bulk GaAs (F-43m) in which 3.7% of the arsenic sites are occupied by sulfur (impurity density 8.1×10²⁰ cm⁻³), neutral dopants arranged periodically, fixed undoped r2SCAN cell, without spin-orbit interaction / HSE06 on r2SCAN geometries (remark: this method missed its lab check; the Fermi level is uncertain; the sampled k-points may miss some valleys) / Fermi energy referenced to the VBM: 2.052 eV / blue shift of the absorption edge: 0.781 eV
a-InZnO (In:Zn = 1:1), Zn atom (bonded to 4 O; 3.31 Å from the defect) at an O vacancy (charge 0; the missing O was bonded to 1 In and 3 Zn; nearest metals In at 1.7 Å, Zn at 1.7 Å, Zn at 1.7 Å, Zn at 2.6 Å and Zn at 3.3 Å) / LAK on r2SCAN geometries (remark: such values missed their lab check; a learned potential made the glass) / nuclear quadrupole coupling constant C_Q of ⁶⁷Zn: 26.4 MHz
amorphous InGaZnO4, O atom (bonded to 1 In and 2 Zn; to 1 In and 3 Zn without the defect; 3.26 Å from the defect) at interstitial H (charge +1; as a hydroxyl; nearest metals In at 2.4 Å, In at 2.7 Å, Zn at 2.8 Å, Ga at 2.8 Å and In at 2.9 Å) / HSE06 on r2SCAN geometries (remark: such values missed their lab check; a learned potential made the glass) / ¹⁷O NMR quadrupolar coupling parameter C_Q: 4.85 MHz
SiO₂(101) surface (α-cristobalite) bearing 4.9 OH/nm² as single silanols, reaction O-H* + SiH2(NHtBu)2 → O-SiH2(NHtBu)* + tBuNH2 (first ligand exchange), surface cell area 1.63 nm² / ωB97M-V//r2SCAN+rVV10 (remark: r2SCAN+rVV10 missed its lab check on barriers) / activation barrier from the adsorbed state: 0.39 eV / transition-state energy relative to the separated reactants: -0.73 eV / activation energy of the reverse reaction starting from the adsorbed products: 0.96 eV / overall activation energy, largest rise from any state to a later one, with desorption included: 0.52 eV
loss of one O atom from adsorbed OSiO to the surface, forming SiO* and O*, on Si-terminated TiSi₂ (C54) (111) / r2SCAN+rVV10//rev-vdW-DF2 (remark: not checked against measurements) / ΔEr (each adsorbed species calculated separately): 0.13 eV
the reaction WO2Cl2* + B* → WO2Cl* + BCl* on W(110) / rev-vdW-DF2 (remark: this method missed its lab check; a pose with a barely broken bond is lower) / transition-state energy relative to the separately adsorbed reactants: 0.49 eV
H-terminated Si(001)-(2×1), band of the bend of H bonded to two Si (the lower in wavenumber of 2 such; one mode per cell) at the reacting site after the step H* + H* → H2(g) (with both atoms from the first of two neighbouring top atoms that aren't dimerised (SiH-H and SiH-H); each site atom also has an outer H), 2.4 nm² supercell / r2SCAN+rVV10 (remark: the product may have lower forms) / band position (harmonic approximation): 576 cm⁻¹ / harmonic frequency with H replaced by D: 408 cm⁻¹
reaction SiOCl₂(g) + e⁻ → SiCl₂⁺(g) + O(g) + 2e⁻ / ωB97M-V//ωB97X-D3(BJ) (remark: not checked against measurements) / 0 K thermochemical threshold energy: 14.97 eV
iridium (Fm-3m), lithium on an iridium site at a coherent twin boundary (CTB) on (111) / DFT-r2SCAN (remark: not checked against measurements) / segregation energy at the site closest to the fault plane (negative = bound): -0.222 eV
monoclinic hafnium dioxide, Mn_Hf defect, charge +2, spin 5/2, about C1 symmetry, nucleus: O with 1 Mn at 2.01 Å and 3 Hf at 2.21 to 2.58 Å, 2.01 Å from the atom with the most spin / DFT-HSE06 / isotropic part of the ¹⁷O hyperfine tensor: -3.36 MHz / b(¹⁷O) in A∥ = a + 2b: -3.47 MHz / quadrupolar coupling constant χ of oxygen-17: -3.04 MHz / asymmetry of the EFG tensor: 0.79 / atomic spin population (Voronoi partitioning): 0.088 electrons / Ns↑ − Ns↓ in the atom's PAW sphere: 0.002 electrons
α-aluminium oxide, Sb_Al defect, charge 0, atom: Sb with 6 O at 2.12 to 2.25 Å, part of the defect / r2SCAN ΔSCF (remark: such values missed their lab check, which had only other elements) / Sb 3d core-level binding energy shift relative to substitutional Sb on the Al site in charge state +2: -2.85 eV / initial-state component of the Sb 3d XPS chemical shift, referenced to antimony substituting for aluminum in the +2 charge state: -2.89 eV / final-state screening term in ΔEB(Sb 3d) relative to Sb_Al(q = +2): 0.04 eV
substitutional N at the O site in a-InGaZnO with In:Ga:Zn = 2:3:1, O site with Ga–O = 1.98 Å and In–O = 2.14, 2.20, 2.28 Å before defect formation / HISS (remark: a learned potential made the glass; not checked against measurements, and a related check on crystals missed; a single hole may be bound too weakly; one site in one model) / (+/0) thermodynamic transition level below the conduction band edge: 0.60 eV / (0/−) thermodynamic transition level below the conduction band edge: 1.80 eV / (+/0) thermodynamic transition level above the valence band edge: 2.81 eV / (0/−) thermodynamic transition level above the valence band edge: 1.61 eV
amorphous Si₃N₄ surface with 4.3 NH₂ nm⁻² and 4.3 NH nm⁻², reaction Mo(CO)6 → MoC6O6(NH2)* (in which the surface's Si-N bond parts, with what it took from the surface in brackets) at a full inhibitor layer of 2,2,6,6-tetramethyl-3,5-heptanedione (enol) (bound by Hthd + NH2* → C11H19O2* + NH3; 1.7 per nm²), supercell area 1.16 nm², p_gas = 10 Pa / transition-state theory on rev-vdW-DF2//r2SCAN+rVV10 (remark: not checked against measurements; from a constrained structure, not a true saddle; its edge-sharing tetrahedra may be unusually reactive; one patch of a glass that a learned potential made; the slab has a lower form; with estimated vibrations) / log10 of the rate constant from the adsorbed state in s⁻¹ at 250 °C: -33.0
a 2-atom W cluster on bare θ-TaN(0001), ending in Ta, lowest form found, unreacted with the surface / RPBE (remark: the same calculation in r2SCAN+rVV10 missed its lab check) / Eb/n relative to isolated adatoms (positive = attractive): 0.41 eV / detachment energy of one atom to an isolated adatom: 0.83 eV / excess energy per atom relative to the bulk metal: 1.25 eV / binding energy per atom relative to free atoms (positive = bound): 6.41 eV
bare Mo(110), reaction MoCp2H2 → MoH(C5H5)2* + H* (MoCp2H2 = bis(cyclopentadienyl)dihydridomolybdenum), 1.12 nm² cell / RPBE//r2SCAN+rVV10 (remark: r2SCAN+rVV10 missed its lab check on barriers; a lower path may exist; the saddle may be that of another motion) / transition-state energy relative to the separated reactants: -0.80 eV
amorphous indium gallium zinc oxide with an atomic ratio of In:Ga:Zn = 1:3:2, O atom (neighbours Ga at 1.83 Å (which has 4 O), Ga at 1.87 Å (4 O), Zn at 1.97 Å (4 O); 2.55 Å from the defect) at an O vacancy holding one H (charge +1; as H on metal; the missing O was bonded to 3 Ga and 1 Zn; nearest metals Ga at 1.8 Å, Ga at 2.2 Å, Ga at 2.3 Å, Zn at 2.3 Å and Ga at 2.9 Å) / LAK on r2SCAN geometries (remark: such values missed their lab check; a learned potential made the glass) / ¹⁷O NMR quadrupolar coupling parameter C_Q: 4.87 MHz / asymmetry ηQ of the quadrupole coupling tensor: 0.27
rutile TiO2, (100) film strained 50% of the way to the lattice of IrO2, space group Pnn2, the ideal rutile cell's axes, single domain at 0 K and fixed strain / DFT-PBEsol (remark: the same calculation in r2SCAN+rVV10 missed its lab check; functionals give different space groups; the cell is polar, so this may be a frozen ferroelectric's response; undoped rutile TiO2 comes out much too soft) / mean zero-frequency dielectric permittivity ε(0): 116 / static relative permittivity along the film normal: 130 / static dielectric constant along a: 130 / static relative permittivity along the b axis: 123 / εc(0): 94.7
gas-phase electron-impact dissociative ionization TaF₂(OH) + e⁻ → F⁺ + TaF(OH) + 2e⁻ / ωB97M-V//ωB97X-D3(BJ) (remark: not checked against measurements; a ground state's spin is unsure) / 0 K thermochemical threshold energy: 24.20 eV
ferroelectric t-PbTiO₃(001) (P4mm) between (001)-oriented platinum plates with no voltage across them, 16 cation planes thick, ending in TiO2 below and PbO above, fcc Pt strained to fit the film, abrupt single-domain model, polarized toward the top interface / LDA on r2SCAN+rVV10 geometries (remark: the same calculation in HSE06 missed its lab check) / Φn (P pointing away from the interface): 0.75 eV / electron barrier height for polarization directed toward the interface: 0.69 eV / p-type Schottky barrier with polarisation pointing away from the interface: 0.90 eV / hole barrier height for polarization directed toward the interface: 0.96 eV
one Cs atom on free-standing graphene with a six-atom hole (one ring) whose 6 rim atoms are replaced by N, where it lands, in a periodic sheet of 66 atoms / r2SCAN+rVV10 / electron work function at the surface on the atom's side: 3.55 eV
amorphous indium gallium zinc oxide with an atomic ratio of In:Ga:Zn = 4:2:3, Zn atom (neighbours O at 1.85, 1.90 and 2.04 Å; nearest metal Ga at 3.15 Å; 1.81 Å from the defect) at an O vacancy (charge +2; the missing O was bonded to 2 In, 1 Ga and 1 Zn; nearest metals Zn at 1.8 Å, Ga at 2.5 Å, In at 2.6 Å, In at 2.7 Å and Zn at 3.5 Å) / LAK ΔSCF on r2SCAN geometries (remark: not checked against measurements; a learned potential made the glass; the structure isn't a minimum in HSE06; without the cell's charged background, about 0.2 eV higher per unit of positive charge) / Zn 2p chemical shift in binding energy, referenced to the average of all Zn sites in the defect-free film: 0.66 eV
ligand redistribution IrH(CO)₄(g) + SiH₂Cl₂(g) → IrCl(CO)₄(g) + SiH₃Cl(g) / ωB97M-V//ωB97X-D3(BJ) (remark: not checked against measurements; part of the path wasn't followed, so the barrier may be higher) / enthalpy barrier at 298 K with respect to the free reactants on the singlet potential energy surface: 170.5 kJ/mol
ruthenium metal (P6₃/mmc), freestanding [10-10]-oriented nanowire, 1.15 nm in diameter,, periodic cell containing 36 atoms / DFT-r2SCAN / fraction of bulk bonds broken in the ideal cut (bond cutoff 3.17 Å): 22 % / share of atoms with fewer nearest neighbours than in the bulk (ideal cut): 67 %
GeSi₃ (P-4m2), Sb_Ge defect, atomically ordered alloy / DFT-HSE06 (remark: a further charge may be stable; this method missed its lab check) / highest thermodynamically stable charge state: 1 e / lowest stable charge state: 0.00 e